Calculated properties

Ba2HfSSe3 (Immm, #71) / r2SCAN with spin–orbit coupling / valence-band spin splitting Δv 0.00 meV / VB spin-splitting coefficient α 0.00 eV Å / conduction-band spin splitting 0.00 meV / k-linear conduction-band spin-splitting coefficient 0.00 eV Å
K4P4SiSr2 (Cc, #9) / r2SCAN with spin–orbit coupling / valence-band spin splitting Δv 0.00 meV / conduction-band spin splitting 0.00 meV
Ac2Cl7K (R-3m, #166) / r2SCAN with spin–orbit coupling / valence-band spin splitting Δv 0.00 meV / VB spin-splitting coefficient α 0.00 eV Å / conduction-band spin splitting 0.00 meV / k-linear conduction-band spin-splitting coefficient 0.00 eV Å
F6K2SnZn (R-3, #148) / r2SCAN with spin–orbit coupling / valence-band spin splitting Δv 0.00 meV / VB spin-splitting coefficient α 0.00 eV Å / conduction-band spin splitting 0.00 meV / k-linear conduction-band spin-splitting coefficient 0.00 eV Å
C12H10N6 (P-1, #2) / r2SCAN with spin–orbit coupling / valence-band spin splitting Δv 0.00 meV / VB spin-splitting coefficient α 0.00 eV Å / conduction-band spin splitting 0.00 meV / k-linear conduction-band spin-splitting coefficient 0.00 eV Å
BiMg2Rb2Sb (P4mm, #99) / r2SCAN with spin–orbit coupling / valence-band spin splitting Δv 0.00 meV / conduction-band spin splitting 0.00 meV / k-linear conduction-band spin-splitting coefficient 0.12 eV Å
AsFrH2O4 (Fdd2, #43) / r2SCAN with spin–orbit coupling / valence-band spin splitting Δv 7 meV / VB spin-splitting coefficient α 0.08 eV Å / conduction-band spin splitting 0.00 meV
CsH2InO8P2 (P2_1/c, #14) / r2SCAN with spin–orbit coupling / valence-band spin splitting Δv 0.00 meV / VB spin-splitting coefficient α 0.00 eV Å / conduction-band spin splitting 0.00 meV / k-linear conduction-band spin-splitting coefficient 0.00 eV Å
LaO2SSc (P4mm, #99) / r2SCAN with spin–orbit coupling / valence-band spin splitting Δv 0.00 meV / conduction-band spin splitting 0.00 meV
Rb3Cd2Cl4F3 (Imm2) / r2SCAN with spin–orbit coupling / valence-band spin splitting Δv 2 meV / conduction-band spin splitting 0.00 meV
Cl3I4Nb3S (P3m1, #156) / r2SCAN with spin–orbit coupling / valence-band spin splitting Δv 0.00 meV / conduction-band spin splitting 0.00 meV / k-linear conduction-band spin-splitting coefficient 0.06 eV Å
ClF6K (R-3, #148) / r2SCAN with spin–orbit coupling / valence-band spin splitting Δv 0.00 meV / VB spin-splitting coefficient α 0.00 eV Å / conduction-band spin splitting 0.00 meV / k-linear conduction-band spin-splitting coefficient 0.00 eV Å
Mg2O8Pt3 (C2/m, #12) / r2SCAN with spin–orbit coupling / valence-band spin splitting Δv 0.00 meV / VB spin-splitting coefficient α 0.00 eV Å / conduction-band spin splitting 0.00 meV / k-linear conduction-band spin-splitting coefficient 0.00 eV Å
CaBiO(CO3)F (Pcca) / r2SCAN with spin–orbit coupling / valence-band spin splitting Δv 0.00 meV / VB spin-splitting coefficient α 0.00 eV Å / conduction-band spin splitting 0.00 meV / k-linear conduction-band spin-splitting coefficient 0.00 eV Å
O3SZn4 (I-42m, #121) / r2SCAN with spin–orbit coupling / valence-band spin splitting Δv 0.00 meV / conduction-band spin splitting 0.00 meV
ordered In0.5Al0.5F2 (P4/mmm, #123) / r2SCAN with spin–orbit coupling / valence-band spin splitting Δv 0.00 meV / VB spin-splitting coefficient α 0.00 eV Å / conduction-band spin splitting 0.00 meV / k-linear conduction-band spin-splitting coefficient 0.00 eV Å